With HSE, we obtain for the (11-20) surface of Fe2CoNi3 (P-3m1) (4.9 Å film) a computed band gap of 0.0 eV.
With SOGGA, we obtain for the neutral B$_{\mathrm{i}}$ defect in Nb$_4$Ir$_3$Rh (Pmmm) (32-atom host supercell) an electronic DOS in a window of about ±0.4 eV centered on the Fermi energy of 0.745 states/eV per atom.
Calculations on the (11-20) surface of InAlNSb (P3m1) (7.8 Å film) with r2SCAN+D3(BJ) yield an E$_{vac}$ − E$_{VBM}$ of 4.8 eV.
Calculations on Y$_3$Zr$_2$N$_4$ (P-3m1) with GGA-PBEsol yield an electronic DOS in a window of about ±0.4 eV centered on the Fermi energy of 0.390 states/eV per atom.
With DFT-LDA, we obtain for the Ag$_{\mathrm{Rh}}$ defect in V$_6$RhGa (Pm-3) (site fraction 1/4) an electronic DOS in a window of about ±0.4 eV centered on the Fermi energy of 1.212 states/eV per atom.
With HSE, we obtain for the Zr$_{\mathrm{Hf}}$ defect in NaLaHf$_2$O$_6$ (Imm2) (site fraction 1/8) a computed largest eigenvalue gap in the neighborhood of the Fermi level of 5.567 eV and a computed HOMO-LUMO energy gap ΔE$_{HL}$ of 5.567 eV.
Calculations on TaMo3Se7Te (Cm) with HSE yield an electronic DOS in a window of about ±0.4 eV centered on the Fermi energy of 0.268 states/eV per atom.
Calculations on CdHg$_2$Te$_3$ (Cmc2$_1$) with HSEsol yield a computed band gap of 0.5 eV.
With r2SCAN-L, we obtain for the (100) facet of Mg$_7$Zn$_2$Al$_2$ (C2/m) (10.6 Å thick layer) an electronic DOS in a window of about ±0.2 eV centered on the Fermi energy of 0.425 states/eV per atom.
With r²SCAN, we obtain for Ta2W3Mo2 (C2/m) a unit-cell parameter a of 9.585 Å, a lattice parameter b of 4.512 Å and a lattice parameter c of 5.311 Å.
With HISS, we obtain for the (001) surface of MgScPt (Pnma) (8.3 Å film) (remark: doubtful: it includes the strain energy of another functional's geometry) a surface energy per unit area of 1.3 J/m^2.
With GGA-PBEsol, we obtain for the (100) surface of RbCl2 (I4/mmm) (9.0 Å film) an E$_{vac}$ − E$_{VBM}$ of 6.0 eV.
With HSE, we obtain for Rb$_2$MgClBr$_3$ (Immm) a computed band gap of 5.2 eV.
Calculations on BaGaSbF (P4/nmm) with GGA-PBEsol yield a formation energy of -1.8 eV per atom.
Calculations on a (001) slab of rubidium strontium chloride RbSrCl3 (Pnma, #62) (thickness t = 7.6 Å) with rev-vdW-DF2 yield an E$_{vac}$ − E$_{VBM}$ of 6.8 eV.
With r²SCAN, we obtain for the As$_{\mathrm{N}}$ defect (site 6 of 7) in In$_4$Ga$_3$N$_7$ (Cm) (site fraction 1/21) an energy of substitution of 1.9 eV.